* rhombohedral MgZn3O4 (R-3m, rhombohedral): r2SCAN average κL at 300 K 7.070 W/(m K), lattice thermal conductivity perpendicular to the c axis at 300 K 7.750 W/(m K), c-axis lattice thermal conductivity at 300 K 5.710 W/(m K), direction-averaged lattice contribution to the thermal conductivity at 300 K with every element isotopically pure 7.182 W/(m K)